First-principles data

HSE06 run on Ti2V3C4 (C2/m, No. 12) finished: electronic density of states near the Fermi level (within about 0.4 eV) = 0.305 states/eV per atom
HISS run on LaB2C (R-3m, No. 166), La-site Ta (TaLa) (3-fold site), on 1 of 6 sublattice sites finished: electronic density of states near the Fermi level (within about 0.4 eV) = 0.164 states/eV per atom
r2SCAN+D3(BJ)+SOC run on La3Pd2Ge2 (Immm, No. 71) finished: electronic density of states near the Fermi level (within about 0.4 eV) = 0.716 states/eV per atom
r2SCAN+D4 run on Bi4SeS2 (R-3m, No. 166) finished: electronic density of states near the Fermi level (within about 0.4 eV) = 0.176 states/eV per atom